DFT results

[optB88-vdW//rev-vdW-DF2] CH3CH* → CH2CH* + H* on Ru/Si-terminated RuSi(110) with the CsCl structure (remark: not checked against measurements): reaction energy (each species adsorbed separately) = -0.10 eV
[r2SCAN+rVV10] pristine Cu(111), reaction HfCp(NMe2)3 → C11H22HfN3* + H* (by C-H scission; HfCp(NMe2)3 = (cyclopentadienyl)tris(dimethylamido)hafnium) at a full inhibitor layer of benzenethiol (bound by PhSH → C6H5S* + ½ H2; 5.4 per nm²), less one molecule per cell,, 1.48 nm² cell (remark: not checked against measurements; a product has no bond to the surface, and might desorb; a surface atom is drawn up, over an unknown barrier): reaction energy (from the separated reactants to the adsorbed products) = 0.72 eV
[r2SCAN+rVV10//rev-vdW-DF2] reaction MoCl5* + Si* → MoCl4* + SiCl* on Si-terminated hexagonal MoSi2(10-11) (remark: this method puts whole depositions too far uphill; the surface itself rearranges): reaction energy (each species adsorbed separately) = -0.20 eV
[RPBE//r2SCAN+rVV10] clean amorphous HfO2 surface, etch step (*Br)2(*O)2HfBr2 → the surface without it + HfBr4(g) (HfBr4 leaving; once the site has reacted with 4 HBr), 1.19 nm² cell (remark: not checked against measurements; one patch of a glass that a learned potential made; other bonds change too): reaction energy (to the separated products) = -0.27 eV, desorption energy of the gaseous product = 0.37 eV